The reaction Ga-O + H2O → Ga-OH + H-O of one molecule with one Ga-O bond in amorphous InGaZnO4 (at one 1.84 Å bond picked for a low transition state and for a low product, with the attacked Ga bonded to 4 O, and the leaving O to 2 Ga and 1 Zn at angles of 111° and 123° to the bond) was studied in PBE0-D3(BJ) on r²SCAN+rVV10 geometries (remark: the same calculation in r2SCAN+rVV10 missed its lab check on reaction energies; a learned potential made the glass; other bonds change too; the search is unsure in glasses with a metal; the molecule splits at another bond first; the attacked bond doesn't fully break), where its ΔrE relative to the infinitely separated molecule and glass, negative if exoergic equals -0.57 eV.